Computed values

amorphous TaB₂ with one Ta atom replaced by Au (mean value over the sites sampled) was studied in r²SCAN (remark: not checked against measurements; a learned potential made the glass; some hops differ from the host atom's; only 2 sites gave a value; sites were chosen for an easy hop of the host's atom), where its binding energy to a neighbouring Ta vacancy (positive if they attract) equals 0.36 eV.
Within harmonic transition-state theory on optB88-vdW//rev-vdW-DF2, the reaction Ni(tmeda)Cl* + Al(CH3)2Cl2* → Ni(tmeda)(CH3)Cl* + Al(CH3)Cl2* on Al-terminated Ni2Al3(10-11) (tmeda: tetramethylethylenediamine) (remark: the same calculation in rev-vdW-DF2 missed its lab check on barriers; the barrier may be far too high, as the path may not begin at the reactant's lowest pose; further bonds break past the saddle) is found to have a log10 of the forward rate constant in s⁻¹ (200 °C, per site at unit coverages) of -5.8, a log10 of the forward rate constant in s⁻¹ (300 °C, per site at unit coverages) of -2.7 and a log10 of the forward rate constant in s⁻¹ (400 °C, per site at unit coverages) of -0.5.
Within HSE06 on r²SCAN geometries, an O atom (bonded to 2 In and 1 Ga at 1.92 to 2.13 Å) (the lower in coupling of 2 such) in amorphous indium-gallium oxide (2:1 In:Ga) (defect-free, melt-quenched sample 3) (remark: such values missed their lab check; a learned potential made the glass) is found to have a quadrupole coupling C_Q of ¹⁷O of 4.97 MHz.
interstitial H in amorphous In-Ti oxide (In:Ti = 5:1) (155-atom sample no. 6) was studied in HSE (remark: a learned potential made the glass; the activation energy is too high, to judge by measurements on In-Ga-Zn oxides), where its long-range migration barrier from the deepest site (charge +1) equals 1.41 eV.
the reaction of Pt(CH₃)₂(CO)₂ with HI to form Pt(CH₃)I(CO)₂ and CH₄ in the gas phase was studied in ωB97M-V//ωB97X-D3(BJ) (remark: this method missed its lab check on transition metals' reaction enthalpies), where its reaction enthalpy at 298 K equals -131.5 kJ/mol, its Gibbs energy of reaction at 100 °C and 1 bar equals -127.1 kJ/mol, its Gibbs energy of reaction at 200 °C and 1 bar equals -125.7 kJ/mol, its Gibbs energy of reaction at 300 °C and 1 bar equals -124.1 kJ/mol and its Gibbs energy of reaction at 400 °C and 1 bar equals -122.3 kJ/mol.
a regular Hf-O bond near the interface of HfO2/nitrided SiO2 on Si(001) (1.1 Å into the amorphous SiO2 from interface 2, the first interface of SiO2 with HfO2, total charge 0, reaction: Hf-O + HF → Hf-F + H-O) was studied in r²SCAN (remark: one path at one site in one model; may include a change elsewhere in the stack; not checked against measurements), where its energy of the initial state relative to the neutral site alone and HF in the gas equals -0.39 eV.
An O atom (bonded to 4 Zn; 3.00 Å from the defect) at an O vacancy (charge 0; the missing O was bonded to 1 Ga and 2 Zn; nearest metals Ga at 1.5 Å, Zn at 1.5 Å, Zn at 2.2 Å, Zn at 3.2 Å and Zn at 3.6 Å) in amorphous gallium-zinc oxide (1:5 Ga:Zn) was studied in HSE06 on r²SCAN geometries (remark: such values missed their lab check; a learned potential made the glass; the sign means little, as η is near 1), where its quadrupole coupling C_Q of ¹⁷O equals -0.91 MHz.
Within rev-vdW-DF2, N absorbed interstitially just under the Al-terminated Al₃Ti(110) surface (most stable subsurface site within 2.15 Å of the surface, 1.4 N per nm²) is found to have a vibrational frequency of N in the fixed host (lowest of three modes) of 250 cm⁻¹, a vibrational frequency of N in the fixed host (middle of three modes) of 462 cm⁻¹ and a vibrational frequency of N in the fixed host (highest of three modes) of 583 cm⁻¹.